- a-In–Ga–Zn–O with cation ratio In:Ga:Zn = 10:1:1, O atom (bonded to 2 In and 2 Zn; 3.53 Å from the defect) at an O vacancy with one H 2.1 Å away (charge -1; as H on metal; the missing O was bonded to 3 In and 1 Zn; the metals nearest to the vacant site are In at 1.6 Å, In at 1.8 Å, Zn at 2.4 Å, In at 2.8 Å and In at 3.5 Å): r2SCAN (remark: not checked against measurements; a learned potential made the glass; it may ionize in a larger cell; metals trap two of the electrons, and in HSE06 such forms are almost never as stable as charge +1; without the cell's charged background, about 0.2 eV higher per unit of positive charge; with the core hole its sign may differ) ΔEB(O 1s, initial state) with respect to the pristine-film O average 0.03 eV, O 1s binding energy shift in the initial-state approximation, relative to the same atom without the defect 0.05 eV
- amorphous In-Zn-O with In:Zn = 2:1, O atom (bonded to 4 In; 3.16 Å from the defect) at an O vacancy holding two H (charge 0; as two H on metals; the missing O was bonded to 4 In; nearest metals In at 1.9 Å, In at 2.1 Å, In at 2.4 Å, In at 2.6 Å and In at 3.4 Å): r2SCAN (remark: not checked against measurements; a learned potential made the glass; with the core hole its sign may differ) ΔEB(O 1s, initial state) with respect to the pristine-film O average -0.10 eV, O 1s binding energy shift in the initial-state approximation, relative to the same atom without the defect -0.02 eV
- a-In–Ga–Zn–O with cation ratio In:Ga:Zn = 1:2:1, O atom (bonded to 1 In and 2 Ga; 1.59 Å from the defect) at interstitial H (charge +1; as a hydroxyl; nearest metals Zn at 2.3 Å, In at 2.4 Å, Ga at 2.6 Å, In at 2.6 Å and Ga at 2.8 Å): r2SCAN (remark: not checked against measurements; a learned potential made the glass; without the cell's charged background, about 0.2 eV higher per unit of positive charge; with the core hole its sign may differ) ΔEB(O 1s, initial state) with respect to the pristine-film O average -0.02 eV, O 1s binding energy shift in the initial-state approximation, relative to the same atom without the defect 0.50 eV
- amorphous In-Ga-O with In:Ga = 1:5, O atom (bonded to 1 In and 2 Ga; 2.74 Å from the defect) at interstitial H (charge +1; as a hydroxyl; nearest metals Ga at 2.4 Å, Ga at 2.5 Å, Ga at 2.6 Å, Ga at 2.8 Å and Ga at 3.1 Å): r2SCAN (remark: not checked against measurements; a learned potential made the glass; includes a lasting rearrangement of the glass; without the cell's charged background, about 0.2 eV higher per unit of positive charge; with the core hole its sign may differ) ΔEB(O 1s, initial state) with respect to the pristine-film O average -0.27 eV, O 1s binding energy shift in the initial-state approximation, relative to the same atom without the defect 0.01 eV
- a-In–Ga–Zn–O with cation ratio In:Ga:Zn = 5:1:6, O atom (bonded to 2 In and 2 Zn; 2.83 Å from the defect) at an O vacancy (charge 0; the missing O was bonded to 4 Zn; nearest metals Zn at 1.5 Å, Zn at 1.6 Å, Zn at 1.7 Å, Zn at 2.9 Å and Zn at 3.2 Å): r2SCAN (remark: not checked against measurements; a learned potential made the glass; with the core hole its sign may differ) ΔEB(O 1s, initial state) with respect to the pristine-film O average 0.02 eV, O 1s binding energy shift in the initial-state approximation, relative to the same atom without the defect -0.01 eV
- amorphous In-Zn-O with In:Zn = 1:5, O atom (bonded to 4 Zn; 3.63 Å from the defect) at interstitial H (charge +1; as a hydroxyl; nearest metals Zn at 2.3 Å, Zn at 2.4 Å, Zn at 2.5 Å, Zn at 2.6 Å and Zn at 3.1 Å): r2SCAN (remark: not checked against measurements; a learned potential made the glass; without the cell's charged background, about 0.2 eV higher per unit of positive charge; with the core hole its sign may differ) ΔEB(O 1s, initial state) with respect to the pristine-film O average 0.08 eV, O 1s binding energy shift in the initial-state approximation, relative to the same atom without the defect 0.06 eV
- a-In–Ga–Zn–O with cation ratio In:Ga:Zn = 4:1:1, O atom (bonded to 2 In, 1 Ga and 1 Zn; 3.11 Å from the defect) at interstitial H (charge -1; as H on metal; nearest metals Zn at 1.6 Å, In at 2.4 Å, Ga at 2.9 Å, In at 3.0 Å and In at 3.0 Å): r2SCAN (remark: not checked against measurements; a learned potential made the glass; usually not the lowest form at this charge; without the cell's charged background, about 0.2 eV higher per unit of positive charge; with the core hole its sign may differ) ΔEB(O 1s, initial state) with respect to the pristine-film O average -0.08 eV, O 1s binding energy shift in the initial-state approximation, relative to the same atom without the defect 0.28 eV
- In2O3 with an amorphous structure, O atom (bonded to 3 In; 3.97 Å from the defect) at interstitial H (charge +1; as a hydroxyl; nearest metals In at 2.6 Å, In at 2.6 Å, In at 2.6 Å, In at 2.7 Å and In at 2.8 Å): r2SCAN (remark: not checked against measurements; a learned potential made the glass; without the cell's charged background, about 0.2 eV higher per unit of positive charge; with the core hole its sign may differ) ΔEB(O 1s, initial state) with respect to the pristine-film O average -0.17 eV, O 1s binding energy shift in the initial-state approximation, relative to the same atom without the defect 0.11 eV
- amorphous Ga-Zn-O with Ga:Zn = 1:1, O atom (bonded to 3 Ga; 3.28 Å from the defect) at an O vacancy (charge +2; the missing O was bonded to 2 Ga and 1 Zn; nearest metals Zn at 2.0 Å, Ga at 2.2 Å, Ga at 2.9 Å, Zn at 3.3 Å and Ga at 3.5 Å): r2SCAN (remark: not checked against measurements; a learned potential made the glass; without the cell's charged background, about 0.2 eV higher per unit of positive charge; with the core hole its sign may differ) ΔEB(O 1s, initial state) with respect to the pristine-film O average 1.08 eV, O 1s binding energy shift in the initial-state approximation, relative to the same atom without the defect 0.62 eV
- a-In–Ga–Zn–O with cation ratio In:Ga:Zn = 3:1:1, O atom (bonded to 4 In; 2.64 Å from the defect) at an O vacancy (charge +2; the missing O was bonded to 3 In and 1 Zn; nearest metals In at 2.5 Å, In at 2.6 Å, Zn at 2.7 Å, In at 2.9 Å and In at 3.4 Å): r2SCAN (remark: not checked against measurements; a learned potential made the glass; without the cell's charged background, about 0.2 eV higher per unit of positive charge; with the core hole its sign may differ) ΔEB(O 1s, initial state) with respect to the pristine-film O average 0.57 eV, O 1s binding energy shift in the initial-state approximation, relative to the same atom without the defect 0.41 eV
- a-In–Ga–Zn–O with cation ratio In:Ga:Zn = 3:2:1, O atom (bonded to 1 In and 3 Ga; to 1 In and 2 Ga without the defect; 3.23 Å from the defect) at an O vacancy holding two H (charge +2; as one H on metal and a hydroxyl; the missing O was bonded to 2 In and 2 Ga; nearest metals Ga at 1.7 Å, In at 2.3 Å, In at 2.4 Å, Ga at 2.6 Å and In at 3.5 Å): r2SCAN (remark: not checked against measurements; a learned potential made the glass; without the cell's charged background, about 0.2 eV higher per unit of positive charge; with the core hole its sign may differ) ΔEB(O 1s, initial state) with respect to the pristine-film O average 0.93 eV, O 1s binding energy shift in the initial-state approximation, relative to the same atom without the defect 0.86 eV
- amorphous Ga-Zn-O with Ga:Zn = 1:2, O atom (neighbours Ga at 1.85 Å (which has 4 O), Ga at 1.90 Å (4 O), Zn at 1.94 Å (4 O); 2.88 Å from the defect) at an O vacancy (charge +2; the missing O was bonded to 1 Ga and 3 Zn; nearest metals Zn at 2.1 Å, Ga at 2.3 Å, Zn at 2.5 Å, Zn at 2.7 Å and Zn at 2.9 Å): r2SCAN (remark: not checked against measurements; a learned potential made the glass; includes a lasting rearrangement of the glass; without the cell's charged background, about 0.2 eV higher per unit of positive charge; with the core hole its sign may differ) ΔEB(O 1s, initial state) with respect to the pristine-film O average 0.82 eV, O 1s binding energy shift in the initial-state approximation, relative to the same atom without the defect 0.68 eV
- amorphous In-Ga-O with In:Ga = 3:1, O atom (bonded to 3 In and 1 Ga; 3.32 Å from the defect) at interstitial H (charge -1; as H on metal; nearest metals Ga at 1.7 Å, In at 2.0 Å, Ga at 2.6 Å, In at 3.6 Å and Ga at 3.7 Å): r2SCAN (remark: not checked against measurements; a learned potential made the glass; usually not the lowest form at this charge; without the cell's charged background, about 0.2 eV higher per unit of positive charge; with the core hole its sign may differ) ΔEB(O 1s, initial state) with respect to the pristine-film O average -0.01 eV, O 1s binding energy shift in the initial-state approximation, relative to the same atom without the defect -0.01 eV
- amorphous In-Ga-O with In:Ga = 1:2, O atom (bonded to 2 In and 2 Ga; 3.85 Å from the defect) at interstitial H (charge +1; as a hydroxyl; nearest metals Ga at 2.4 Å, Ga at 2.5 Å, In at 2.6 Å, Ga at 2.9 Å and In at 3.3 Å): r2SCAN (remark: not checked against measurements; a learned potential made the glass; includes a lasting rearrangement of the glass; without the cell's charged background, about 0.2 eV higher per unit of positive charge; with the core hole its sign may differ) ΔEB(O 1s, initial state) with respect to the pristine-film O average 0.40 eV, O 1s binding energy shift in the initial-state approximation, relative to the same atom without the defect -0.09 eV
- amorphous In-Zn-O with In:Zn = 1:2, O atom (bonded to 1 In and 3 Zn; 2.78 Å from the defect) at interstitial H (charge -1; as H on metal; nearest metals In at 1.8 Å, Zn at 1.9 Å, Zn at 2.1 Å, In at 2.9 Å and In at 2.9 Å): r2SCAN (remark: not checked against measurements; a learned potential made the glass; usually not the lowest form at this charge; without the cell's charged background, about 0.2 eV higher per unit of positive charge; with the core hole its sign may differ) ΔEB(O 1s, initial state) with respect to the pristine-film O average 0.09 eV, O 1s binding energy shift in the initial-state approximation, relative to the same atom without the defect -0.18 eV
- InGaZnO4 with an amorphous structure, O atom (bonded to 3 In; 2.84 Å from the defect) at interstitial H (charge -1; as H on metal; nearest metals In at 1.8 Å, In at 2.2 Å, Zn at 2.4 Å, Ga at 3.1 Å and Ga at 3.3 Å): r2SCAN (remark: not checked against measurements; a learned potential made the glass; usually not the lowest form at this charge; includes a lasting rearrangement of the glass; without the cell's charged background, about 0.2 eV higher per unit of positive charge; with the core hole its sign may differ) ΔEB(O 1s, initial state) with respect to the pristine-film O average -0.47 eV, O 1s binding energy shift in the initial-state approximation, relative to the same atom without the defect 0.06 eV